First-principles data

Crystal & Symmetry & System & Method & Result \\
\hline
HfZrTi$_{2}$N$_{4}$ & P4mm & Nb-for-Ti substitution (NbTi) (site 2 of 2), site fraction 1/8 & r2SCAN meta-GGA & density of electronic states g(E) within roughly 0.4 eV on either side of the Fermi level 0.380 states/eV per atom \\
VHfTaO$_{6}$ & P4$_{2}$nm & - & DFT (PBEsol) & atomic volume 11 Å³ per atom \\